Formula & Space group & System & Theory & Remark & Surface energy [J/m2] \\
\hline
V$_{3}$Cr$_{3}$Ge$_{2}$(10-10) surface & No. 155 & t$_{film}$ = 9.4 Å & HSE06 & doubtful: it includes the strain energy of another functional's geometry & 2.91 \\
Y$_{6}$FeSn$_{2}$(10-10) surface & No. 189 & t$_{film}$ = 13.9 Å & PET-OMat-S (machine-learned potential) & - & 0.92 \\
Zr$_{6}$N$_{2}$O(001) surface & No. 58 & t$_{film}$ = 9.7 Å & MACE-MPA-0 (machine-learned potential) & - & 1.99 \\
SrMgZn(11-20) surface & No. 187 & t$_{film}$ = 9.6 Å & r²SCAN & - & 0.69 \\
In3Al2P3Sb2 & R3m & (11-20) surface, 4.2 Å film & HSE06 & doubtful: it includes the strain energy of another functional's geometry & 0.43 \\
La$_{2}$BiTe(001) surface & No. 141 & t$_{film}$ = 9.7 Å & PET-MAD-S 1.6 (machine-learned potential) & - & 0.50 \\
Sr$_{2}$LaF$_{8}$(001) surface & No. 71 & t$_{film}$ = 12.1 Å & PBEsol & - & 0.60 \\
MgNi5 & Cmmm & (100) surface, 10.7 Å film & EAM (force field) & - & 1.12 \\
MgZrPd2 & P4/mmm & (110) surface, 6.8 Å film & mBEEF & doubtful: it includes the strain energy of another functional's geometry & 1.20 \\
BaZnAl$_{3}$(100) surface & No. 119 & t$_{film}$ = 11.2 Å & HSE06 & doubtful: it includes the strain energy of another functional's geometry & 0.87 \\
SrMgPd$_{2}$(11-20) surface & No. 166 & t$_{film}$ = 6.8 Å & N12 & - & 0.95 \\
TaMo$_{2}$(110) surface & No. 123 & t$_{film}$ = 6.7 Å & LDA (VWN) & doubtful: it includes the strain energy of another functional's geometry & 3.33 \\
IrNi(100) surface & No. 141 & t$_{film}$ = 3.6 Å & PET-OMat-S (machine-learned potential) & - & 2.40 \\
NiNbGe$_{2}$(100) surface & No. 129 & t$_{film}$ = 11.0 Å & PBEsol & - & 2.05 \\
RbCaCO$_{3}$F(11-20) surface & No. 187 & t$_{film}$ = 10.2 Å & SevenNet-0 (machine-learned potential) & - & 0.37 \\
In$_{6}$Al$_{7}$(10-11) surface & No. 166 & t$_{film}$ = 9.5 Å & mBEEF & doubtful: it includes the strain energy of another functional's geometry & 0.55 \\
In$_{2}$GaP$_{2}$Sb(010) surface & No. 8 & t$_{film}$ = 6.3 Å & HSE12s & doubtful: it includes the strain energy of another functional's geometry & 0.61 \\
BaSc$_{2}$S$_{3}$(11-20) surface & No. 164 & t$_{film}$ = 9.5 Å & LDA & doubtful: it includes the strain energy of another functional's geometry & 0.97 \\
Sr$_{2}$Ca$_{2}$Mg(110) surface & No. 139 & t$_{film}$ = 14.7 Å & PBEsol & - & 0.48 \\
Ti$_{2}$Ag(101) surface & No. 139 & t$_{film}$ = 11.3 Å & HISS & doubtful: it includes the strain energy of another functional's geometry & 2.14 \\
Sc$_{3}$TiIr$_{4}$(110) surface & No. 123 & t$_{film}$ = 4.4 Å & r²SCAN & - & 1.87 \\
CoCu$_{3}$(010) surface & No. 12 & t$_{film}$ = 6.1 Å & PBEsol & - & 2.13 \\
In4P3As & R3m & (11-20) surface, 8.4 Å film & r²SCAN & - & 0.66 \\
SrZnSn$_{2}$(110) surface & No. 11 & t$_{film}$ = 9.8 Å & r2SCAN+D3(BJ)-ATM & doubtful: it includes the strain energy of another functional's geometry & 0.67 \\
YSbS$_{3}$(010) surface & No. 11 & t$_{film}$ = 6.1 Å & HSE06 & - & 0.55 \\
Cd$_{3}$S$_{2}$Te(010) surface & No. 43 & t$_{film}$ = 12.8 Å & r2SCAN-L & doubtful: it includes the strain energy of another functional's geometry & 0.31 \\
BaSn$_{3}$(0001) surface & No. 194 & t$_{film}$ = 5.4 Å & r²SCAN & - & 0.44 \\
Hf2NiCu3Ga2 & P3m1 & (11-20) surface, 4.1 Å film & MACE-MPA-0 (machine-learned potential) & - & 1.47 \\
HfNbMn$_{2}$(110) surface & No. 225 & t$_{film}$ = 6.5 Å & SevenNet-0 (machine-learned potential) & - & 2.49 \\
AuCu(110) surface & No. 221 & t$_{film}$ = 4.3 Å & rev-vdW-DF2 & doubtful: it includes the strain energy of another functional's geometry & 1.29 \\
MgPd$_{5}$Ag$_{4}$(101) surface & No. 123 & t$_{film}$ = 12.3 Å & r2SCAN+rVV10 & - & 1.78 \\
orthorhombic NiGe(010) surface & - & t$_{film}$ = 5.1 Å & r2SCAN+rVV10 & doubtful: it includes the strain energy of another functional's geometry & 1.80 \\